orthorhombic Ga2 Mg1 Pt1 (Cmcm, no. 63) by r2SCAN meta-GGA => R at λ = 450 nm 50 %, R at λ = 550 nm 58 %, R at λ = 633 nm 64 %, R at λ = 650 nm 65 %
tetragonal Ge4 Ta1 Zr5 (P4/m, no. 83) by r2SCAN meta-GGA => R at λ = 450 nm 43 %, R at λ = 550 nm 47 %, R at λ = 633 nm 48 %, R at λ = 650 nm 47 %